Compound, Space group, Case, Theory, Remark, Result, experiment
HgAt₂, P4₂/nmc, "Cu substituting for Hg (CuHg), 1 out of 8", r2SCAN+D4, -, substitution energy 1.0 eV, -
SrNb5O8, P4/m, "neutral O vacancy (site 1 of 2), 28-atom cell, from the pure elements", DFT (PBEsol), -, defect formation energy 6.4 eV, -
KOsF6, R-3m, -, r2SCAN meta-GGA, -, net moment 0.4 μB/atom, -
RhMg₂Si, P6₃/mmc, -, DFT (PBEsol), -, lowest optical phonon at the zone centre (negative if imaginary) 103.7 cm⁻¹, -
Zr2TiN, Immm, "(100) surface, 6.6 Å film", MACE-MPA-0 (machine-learned potential), -, surface energy 1.9 J/m2, -
Ti3AsSe3, P63/m, "(11-20) surface, 9.8 Å film", HSE06 hybrid DFT, -, work function 4.4 eV, -
strontium dialuminate, C2/c, "Zr substituting for Al (ZrAl) (site 1 of 2), 1 out of 8", HSE06 hybrid DFT, -, calculated widest gap near the Fermi level 4.595 eV; calculated gap between filled and empty levels 1.130 eV; net spin moment of the cell 1 μB, "SrAl4O7 (C2/c): optical gap 5.11 eV (powder, doped with 15% Dy3+, combustion synthesis, UV absorption)"
MgHgTe2, I-42d, "(110) surface, 11.4 Å film", r2SCAN+D3(BJ), -, surface energy 0.4 J/m2, -
GdPd4In, F-43m, -, DFT (PBEsol), -, net moment 1.2 μB/atom, -
VPt, P4/mmm, -, BEEF-vdW, -, density of states within about 0.2 eV of the Fermi level 0.772 states/eV per atom; mean Fermi velocity 4.212 10⁵ m/s, -
Ir₃RuSc₄, I4/mmm, "neutral Ru-on-Ir antisite (RuIr) (site 2 of 2), 32-atom supercell, elemental reference states", PET-MAD-S 1.6 (machine-learned potential), -, defect formation energy 1.0 eV, -
ordered AlP₀.₅As₀.₅, C2, "neutral P monovacancy (VP) (site 1 of 3), 36-atom supercell, elemental reference states", DFT (PBEsol), doubtful, defect formation energy 4.0 eV, -